Simulation summary

Calculations on germanium arsenide in C2/m with r2SCANh yield a formation energy of -0.05 eV per atom.
Calculations on NiCr2Te3 in R-3c with DFT-r2SCAN yield a formation energy of -0.26 eV per atom.
With DFT-r2SCAN, we obtain for Hf3MoN6 in Ia-3 a formation energy of -1.36 eV per atom.
Calculations on Pr3Si2 in R-3 with DFT-PBEsol yield a formation energy of -0.58 eV per atom.
Calculations on Y3InS in Pnma with r2SCAN+rVV10 yield a formation energy of -1.24 eV per atom.
Calculations on Lu3Cu3AlSi2 in Cmc21 with DFT-r2SCAN yield a formation energy of -0.59 eV per atom.
With DFT-r2SCAN, we obtain for La5Sc3Ti3O18 in P-1 a formation energy of -3.70 eV per atom.
With HSEsol, we obtain for Zn30OTe24S5 in P1 a formation energy of -0.63 eV per atom.
Calculations on Pb31BiTe32 in Pm-3m with r2SCAN+rVV10 yield a formation energy of -0.47 eV per atom.
Calculations on Hf3Ni2Si3 in Cmcm with DFT-r2SCAN yield a formation energy of -0.91 eV per atom.
With DFT-r2SCAN, we obtain for Na4Ge2Se in Fd-3m a formation energy of -0.60 eV per atom.
With DFT-r2SCAN, we obtain for Al24GeSi5O48 in P2/m a formation energy of -3.15 eV per atom.
With DFT-r2SCAN, we obtain for Pt2Zn in P2/m a formation energy of -0.42 eV per atom.
With r2SCAN+rVV10, we obtain for Li4CuGa2SbS8 in Pmn2_1 a formation energy of -0.96 eV per atom.
With DFT-r2SCAN, we obtain for ordered Mg0.6Zn0.4O in I4/mmm a formation energy of -2.40 eV per atom.
Calculations on kotoite-type cobalt orthoborate with r2SCAN+U yield a formation energy of -1.93 eV per atom.
With DFT-r2SCAN, we obtain for ThZr2O6 in C2/m a formation energy of -3.82 eV per atom.
With HSEsol, we obtain for Cs16Ag7Bi8InBr48 in R-3 a formation energy of -1.25 eV per atom.
With r2SCAN+D4, we obtain for YSc3Hf5Ge8Se24 in Cm a formation energy of -1.11 eV per atom.
With DFT-r2SCAN, we obtain for CuZn14Ga3Al6TaV7N32 in P1 a formation energy of -0.79 eV per atom.
Calculations on CuMg8Mn7O24 in P-1 with r2SCAN+U yield a formation energy of -2.26 eV per atom.
With DFT-HSE06, we obtain for Hf2B2O7 in Pnma a formation energy of -3.12 eV per atom.
With DFT-r2SCAN, we obtain for BaLa12Mn3Al4S28 in P3 a formation energy of -2.07 eV per atom.
With r2SCAN+rVV10, we obtain for La4Pd2ThTe8 in I-4 a formation energy of -1.55 eV per atom.